Formula, Space group, Method, Wavelength at the reflectance minimum [nm], Reflectance at the dip [%]
MgRhAuZn, F-43m, r2SCAN, 480, 40
La3CBi, Pm-3m, r2SCAN+rVV10, 570, 25
Ba2ZnSi, P21/m, r2SCAN, 600, 37
Sr2GaSi3, Fmmm, r2SCAN, 600, 24
Mn2Pt2O7, Fd-3m, r2SCAN+U, 520, 16
Y3Cu2Ga, P4/mmm, r2SCAN, 460, 42
Ba2AlSn2, C2/m, r2SCAN, 400, 41
ScRuGa5, P4/mmm, r2SCAN, 440, 49
Y3Ni2IrIn3, P-62m, r2SCAN, 580, 48
Sc3Zn2Si3, Cmcm, r2SCAN, 660, 47
Sc3TaRu4, I4/mmm, r2SCAN, 420, 47
Ca2Ni3Ga2, C2/m, r2SCAN, 460, 43
Y2Sc3S7, C2/m, r2SCAN, 700, 14
LiBaAgAs2, I-4m2, r2SCAN, 440, 34
HfTiRh2, Cmcm, r2SCAN, 420, 42
CaIr4Si3, P4/mmm, r2SCAN, 580, 43
MnZn3, P63/mmc, r2SCAN, 570, 46
LaNiAs2, I-4m2, r2SCAN, 430, 37
Y2Pt4AuGa3, P-4m2, r2SCAN, 400, 38
Sc4Ni2PdCu, R-3m, r2SCAN, 430, 32
Ca3Ag2Sn, P4/mmm, r2SCAN, 460, 43
Sc2MgCSb, P4/mmm, r2SCAN, 560, 37
Mg6IrBi2, P-62m, r2SCAN, 420, 45
TiNbVAl, F-43m, r2SCAN, 560, 53
LaZn2Ge2, I4/mmm, r2SCAN, 440, 53
Th2CP, R-3m, r2SCAN, 500, 31
Y2CuZn16, R3m, r2SCAN, 560, 55
ScMg8Au6, R-3, r2SCAN, 650, 56
Sc2Ni5GaB2, P4/mbm, r2SCAN, 480, 40
Tb4RhIn, F-43m, r2SCAN, 650, 45
ScMgPdAl, F-43m, r2SCAN, 420, 36
CaLaPd5Ga2, P4/mmm, r2SCAN, 660, 48